Computed values

1. MnZnAs in P21/m, No. 11: r2SCAN flatness of the equilibrium crystal habit 1.15, largest {hkl} Wulff area fraction 57 %, equilibrium morphology sphericity 0.87
2. Ag2SnTe2S in Cmc21: r2SCAN+rVV10 flatness of the equilibrium crystal habit 1.5, largest {hkl} Wulff area fraction 39 %, surface energy weighted by Wulff facet area fractions 0.322 J/m²
3. Ba2SnTe3 in Pnma, No. 62: r2SCAN+rVV10 flatness of the equilibrium crystal habit 1.05, equilibrium morphology sphericity 0.931
4. Ca3La3(BO3)5 in P63mc, No. 186: r2SCAN flatness of the equilibrium crystal habit 1.05
5. Ba3Ge2B6O16 in P-1: r2SCAN flatness of the equilibrium crystal habit 1.209, largest {hkl} Wulff area fraction 34 %